Simulation summary

Within DFT (PBEsol), Y$_4$MgCaO$_8$ in Amm2 (remark: doubtful) is found to have a m$_h$* (harmonic average over directions) of 1.224 m0.
SnGe$_2$Br$_6$ in C2/m was studied in rVV10, where its frequency of the lowest Γ-point optical mode (negative values denote imaginary frequencies) equals 15.43 cm^-1.
MgBaAsCl in P4/nmm was studied in PET-MAD-S 1.6 (machine-learned potential) (remark: without LO-TO splitting), where its highest phonon wavenumber at q = 0 (without LO–TO splitting) equals 293 cm^-1.
Within hybrid DFT (HSE06), Y2ZnNi3 in R-3m (remark: without LO-TO splitting) is found to have a highest phonon wavenumber at q = 0 (without LO–TO splitting) of 254 cm^-1.
BaScGeF in P4/nmm (+2% biaxial strain in the (110) plane, other dimensions held) was studied in DFT (PBEsol) (remark: doubtful), where its static relative permittivity equals 22.4.
Zn$_2$K$_3$RbSe$_4$ in Cm was studied in DFT (PBEsol) (remark: without LO-TO splitting), where its highest phonon wavenumber at q = 0 (without LO–TO splitting) equals 223 cm^-1.
Within DFT (r2SCAN), AlIn$_2$AgF$_6$ in Fm-3m is found to have a m$_h$* (harmonic average over directions) of 1.910 m0.
Experimentally, NbLiO3 (R3c) at ambient pressure has a band gap of 3.9 eV. Within mBJ, trigonal NbLiO$_3$ (at a pressure of 6 GPa) is found to have a calculated E$_{gap}$ of 4.30 eV.
ZrSr$_6$O$_8$ in Fm-3m was studied in DFT (r2SCAN), where its lattice constant a equals 10.14 Å, its volumetric mass density equals 4.738 g/cm3, its mean distance to the closest neighbouring atom equals 2.352 Å and its avg. distance from Sr to its 6 NNs equals 2.557 Å.
AuAg$_2$Pd$_6$Mg$_3$ in C2/m (biaxial ε$_∥$ = +0.8%, (001) plane) was studied in SevenNet-l3i5 (machine-learned potential), where its volume equals 16.4 Å^3/atom.
Mg$_2$SiTe$_2$Se$_2$ in Fmm2 was studied in r²SCAN+D4, where its static relative permittivity equals 7.7.
Within r²SCAN+rVV10, Co$_3$WMo$_2$V$_3$Ti$_3$ in Imm2 is found to have a DOS within ~0.4 eV of E$_F$ of 0.701 states/eV per atom and an excess enthalpy over a mechanical mixture of F-43m TiVMoCo and F-43m TiVWCo of -0.217 meV/atom.